A surface Hf atom (bonded to 6 O, and to S of the adsorbate; 1.8 Å below the adsorbate-free surface's top heavy atom) beside intact adsorbed PhSH on hydroxylated monoclinic HfO2(-111), with 2.3 terminal OH and 2.3 bridging OH per nm² (coverage 0.76 per nm²) was studied in r²SCAN+rVV10, where its shortest Hf–O bond equals 2.03 angstrom, its maximum bond distance r_max(Hf–O) equals 2.25 angstrom and its Hf–S bond length to the adsorbate equals 2.89 angstrom.